{"compound": "ordered SrTe0.5S0.5", "space_group": "P4/mmm, tetragonal", "method": "r2SCAN+rVV10 shifted to the HSE06 gap", "refractive index at 589 nm (E ⊥ c)": 2.35, "index of refraction along c at a wavelength of 589 nm": 2.33}
{"compound": "CuGaCOCl4", "space_group": "P-1, triclinic", "method": "r2SCAN+rVV10 shifted to the HSE06 gap", "refractive index at 589 nm in a direction 32° from the a axis": 1.71, "refractive index at 589 nm at 36° to the c axis": 1.72, "RI at 589 nm (vibration direction 6° from b)": 1.84}
{"compound": "Li2CoCrO4", "space_group": "P2/m", "method": "r2SCAN+U shifted to the HSE06 gap", "n(589 nm, E ⊥ ab)": 2.05, "refractive index n along [010] at λ = 589 nm": 2.25, "refractive index for 589 nm light polarised parallel to the a-axis": 2.26}
{"compound": "C19H14Cl2O3", "space_group": "P21", "method": "r2SCAN+rVV10 shifted to the HSE06 gap", "refractive index at 589 nm in a direction 27° from the a axis": 1.68, "refractive index n along [010] at λ = 589 nm": 1.77, "refractive index at 589 nm at 29° to the c axis": 1.95}
{"compound": "Ca2Cr2O7", "space_group": "C2/m, monoclinic", "method": "r2SCAN+U shifted to the HSE06 gap", "refractive index n along [010] at λ = 589 nm": 2.11, "refractive index at 589 nm at 24° to the c axis": 2.17, "refractive index at 589 nm in a direction 12° from the a axis": 4.44}
{"compound": "AuPaCl6", "space_group": "P-1, triclinic", "method": "r2SCAN+rVV10 shifted to the HSE06 gap", "refractive index at 589 nm at 39° to the c axis": 1.95, "RI at 589 nm (vibration direction 33° from b)": 1.98, "refractive index at 589 nm at 55° to the c axis": 2.13}
{"compound": "RbLuCoO3", "space_group": "Cmcm, orthorhombic", "method": "r2SCAN+U shifted to the HSE06 gap", "refractive index for 589 nm light polarised parallel to the a-axis": 1.90, "refractive index n along [010] at λ = 589 nm": 1.80, "index of refraction along c at a wavelength of 589 nm": 1.92}
{"compound": "RbSc5Te8", "space_group": "C2/m, monoclinic", "method": "r2SCAN+rVV10 shifted to the HSE06 gap", "refractive index at 589 nm at 7° to the c axis": 3.72, "refractive index n along [010] at λ = 589 nm": 4.09, "refractive index n for 589 nm light polarised nearly normal to the b–c plane": 4.21}
{"compound": "C35H27N3O2", "space_group": "C2, monoclinic", "method": "r2SCAN+rVV10 shifted to the HSE06 gap", "refractive index at 589 nm in a direction 18° from the a axis": 1.77, "refractive index at 589 nm at 59° to the c axis": 1.84, "refractive index n along [010] at λ = 589 nm": 1.88}
{"compound": "NaOsBr6", "space_group": "C2/c, monoclinic", "method": "r2SCAN+rVV10 shifted to the HSE06 gap", "refractive index at 589 nm in a direction 21° from the a axis": 2.53, "refractive index n along [010] at λ = 589 nm": 2.50, "refractive index at 589 nm at 11° to the c axis": 2.59}
{"compound": "Rb4RuO5", "space_group": "C2", "method": "r2SCAN shifted to the HSE06 gap", "refractive index n along [010] at λ = 589 nm": 1.86, "refractive index at 589 nm in a direction 60° from the a axis": 1.91, "refractive index at 589 nm at 21° to the c axis": 2.12}
{"compound": "RbHgFe2Cl8", "space_group": "C2/m, monoclinic", "method": "r2SCAN+U+rVV10 shifted to the HSE06 gap", "refractive index at 589 nm in a direction 3° from the a axis": 0.89, "refractive index n along [010] at λ = 589 nm": 0.91, "refractive index approximately perpendicular to (001) at a wavelength of 589 nm": 1.92}
{"compound": "C20H44Li2N4", "space_group": "P-1, triclinic", "method": "r2SCAN+rVV10 shifted to the HSE06 gap", "RI at 589 nm (vibration direction 44° from b)": 1.62, "refractive index at 589 nm in a direction 10° from the a axis": 1.63, "refractive index at 589 nm at 40° to the c axis": 1.65}
{"compound": "BiSc3(BO3)4", "space_group": "R32, rhombohedral", "method": "r2SCAN shifted to the HSE06 gap", "refractive index at 589 nm (E ⊥ c)": 1.97, "index of refraction along c at a wavelength of 589 nm": 1.90}
{"compound": "Li2PdF6", "space_group": "P4_2/mnm, tetragonal", "method": "r2SCAN shifted to the HSE06 gap", "refractive index at 589 nm (E ⊥ c)": 1.72, "index of refraction along c at a wavelength of 589 nm": 1.81}
{"compound": "RbNa2MnCl6", "space_group": "P1", "method": "r2SCAN+U+rVV10 shifted to the HSE06 gap", "RI at 589 nm (vibration direction 55° from b)": 1.61, "refractive index at 589 nm in a direction 26° from the a axis": 1.89, "refractive index at 589 nm at 48° to the c axis": 1.90}
{"compound": "Li2ReH9", "space_group": "Cm, monoclinic", "method": "r2SCAN shifted to the HSE06 gap", "refractive index at 589 nm at 30° to the c axis": 1.87, "refractive index at 589 nm in a direction 36° from the a axis": 1.89, "refractive index n along [010] at λ = 589 nm": 1.91}
{"compound": "MnInGaO4", "space_group": "Imma, orthorhombic", "method": "r2SCAN+U shifted to the HSE06 gap", "refractive index for 589 nm light polarised parallel to the a-axis": 2.03, "refractive index n along [010] at λ = 589 nm": 2.07, "index of refraction along c at a wavelength of 589 nm": 2.06}
{"compound": "La2SnO2S3", "space_group": "Pnma, orthorhombic", "method": "r2SCAN shifted to the HSE06 gap", "refractive index for 589 nm light polarised parallel to the a-axis": 2.45, "refractive index n along [010] at λ = 589 nm": 2.61, "index of refraction along c at a wavelength of 589 nm": 2.40}
{"compound": "K3PuSb2Te6", "space_group": "C2/m, monoclinic", "method": "r2SCAN+rVV10 shifted to the HSE06 gap", "n(589 nm, E ⊥ ab)": 2.95, "refractive index for 589 nm light polarised parallel to the a-axis": 3.59, "refractive index n along [010] at λ = 589 nm": 3.65}
{"compound": "Tl3PbMn2Cl9", "space_group": "P-3m1", "method": "r2SCAN+U+rVV10 shifted to the HSE06 gap", "refractive index at 589 nm (E ⊥ c)": 2.02, "index of refraction along c at a wavelength of 589 nm": 2.05}
{"compound": "Sr3MgGe2O8", "space_group": "P-3m1, trigonal", "method": "r2SCAN shifted to the HSE06 gap", "refractive index at 589 nm (E ⊥ c)": 1.77, "index of refraction along c at a wavelength of 589 nm": 1.83}
{"compound": "Rb3Dy3TeS8", "space_group": "R-3m, rhombohedral", "method": "r2SCAN+rVV10 shifted to the HSE06 gap", "refractive index at 589 nm (E ⊥ c)": 2.83, "index of refraction along c at a wavelength of 589 nm": 2.41}
{"compound": "TcCl4", "space_group": "Pbca, orthorhombic", "method": "r2SCAN+rVV10 shifted to the HSE06 gap", "refractive index for 589 nm light polarised parallel to the a-axis": 2.32, "refractive index n along [010] at λ = 589 nm": 2.28, "index of refraction along c at a wavelength of 589 nm": 2.31}
{"compound": "KY3Ag2Se6", "space_group": "C2/m, monoclinic", "method": "r2SCAN+rVV10 shifted to the HSE06 gap", "refractive index at 589 nm in a direction 27° from the a axis": 2.67, "refractive index at 589 nm at 42° to the c axis": 2.78, "refractive index n along [010] at λ = 589 nm": 2.81}
{"compound": "CaNi(SeO4)2", "space_group": "R-3", "method": "r2SCAN+U shifted to the HSE06 gap", "refractive index at 589 nm (E ⊥ c)": 1.89, "index of refraction along c at a wavelength of 589 nm": 1.83}
{"compound": "Sc2HfVO6", "space_group": "R3, rhombohedral", "method": "r2SCAN+U shifted to the HSE06 gap", "refractive index at 589 nm (E ⊥ c)": 2.23, "index of refraction along c at a wavelength of 589 nm": 2.16}
{"compound": "GdTa3O9", "space_group": "P2_1/m, monoclinic", "method": "r2SCAN shifted to the HSE06 gap", "refractive index at 589 nm at 20° to the c axis": 2.13, "refractive index at 589 nm in a direction 22° from the a axis": 2.20, "refractive index n along [010] at λ = 589 nm": 2.23}
{"compound": "Rb6O2Se", "space_group": "C2/m", "method": "r2SCAN+rVV10 shifted to the HSE06 gap", "refractive index n along [010] at λ = 589 nm": 1.89, "refractive index at 589 nm in a direction 41° from the a axis": 1.93, "refractive index at 589 nm at 10° to the c axis": 2.02}
{"compound": "TlCr5S8", "space_group": "C2/m", "method": "r2SCAN shifted to the HSE06 gap", "refractive index at 589 nm in a direction 26° from the a axis": 3.32, "refractive index at 589 nm at 41° to the c axis": 3.44, "refractive index n along [010] at λ = 589 nm": 3.54}
{"compound": "SrPbTe2", "space_group": "P4/mmm, tetragonal", "method": "r2SCAN+rVV10 shifted to the HSE06 gap", "refractive index at 589 nm (E ⊥ c)": 5.78, "index of refraction along c at a wavelength of 589 nm": 5.52}
{"compound": "LaCuSnTeSe2", "space_group": "Cmcm", "method": "r2SCAN+rVV10 shifted to the HSE06 gap", "refractive index for 589 nm light polarised parallel to the a-axis": 4.52, "refractive index n along [010] at λ = 589 nm": 4.70, "index of refraction along c at a wavelength of 589 nm": 3.68}